Computed values

GaAl7N8 in Cm, Pb substitutional on Ga (Pb(Ga)), alloy with ordered site occupancies by DD-RSH-CAM -> distance from the Pb atom to its nearest neighbour, N (charge +1) 2.10 Å, displacement of the Pb atom from the lattice site (charge +1) 0.01 Å, distance from the Pb atom to its nearest neighbour, N (charge 0) 2.19 Å, displacement of the Pb atom from the lattice site (charge 0) 0.04 Å, distance from the Pb atom to its nearest neighbour, N (charge -1) 2.24 Å, displacement of the Pb atom from the lattice site (charge -1) 0.12 Å